First-principles data

HSE06 predicts that N on O's site next to Sr on Hf's site in monoclinic HfO2 [P21/c] has a metastable charge-state transition level (2+/1+) referenced to the VBM of 2.07 eV, a metastable charge-state transition level (2+/1+) under the CBM of 3.62 eV, a metastable charge-state transition level (1-/2-) referenced to the VBM of 2.75 eV, a metastable charge-state transition level (1-/2-) under the CBM of 2.94 eV, a metastable charge-state transition level (2-/3-) referenced to the VBM of 2.58 eV and a metastable charge-state transition level (2-/3-) under the CBM of 3.11 eV.